Calculated properties

[PET-OMat-S (machine-learned potential)] tetragonal BeZn4Se5 (I-4m2), (100) surface, thickness t = 5.9 Å: E_surf = 0.4 J m-2